When Pd_Sc in ordered Sc0.125Al0.875N [#8] (an ordered alloy) is calculated with DD-RSH-CAM, the lowest stable charge state is -3 e.
We ran r2SCAN on brittle cleavage parallel to the (001) crystallographic plane of dinickel silicide [#62] (Co2Si-type structure, axes b < a < c) (remark: this method missed its lab check; leaves out plastic flow and lattice trapping) and found that its mode I critical stress intensity factor from the Griffith criterion, minimized over crack-front directions is 1.01 MPa m^0.5 and its ideally brittle (Griffith) mode I toughness, maximised over crack front orientation is 1.06 MPa m^0.5.
We ran HSE06 on r2SCAN geometries on an O atom (bonded to 3 Ga; 3.51 Å from the defect) at interstitial H (charge -1; as a hydroxyl; nearest metals Ga at 2.4 Å, In at 2.6 Å, Ga at 2.7 Å, Ga at 2.8 Å and Ga at 3.1 Å) in amorphous oxide of In and Ga in the atomic ratio 1:2 (remark: such values missed their lab check; a learned potential made the glass; metals trap two of the electrons, and in HSE06 such forms are almost never as stable as charge +1; includes a lasting rearrangement of the glass) and found that its ¹⁷O NMR quadrupolar coupling parameter C_Q is 5.96 MHz.
We ran HSE06 on r2SCAN geometries on an O atom (bonded to 3 In and 1 Zn at 1.97 to 2.63 Å) in amorphous In-Zn oxide (In:Zn = 1:2) (defect-free, quenched sample 3) (remark: such values missed their lab check; a learned potential made the glass) and found that its ¹⁷O NMR quadrupolar coupling parameter C_Q is -2.28 MHz.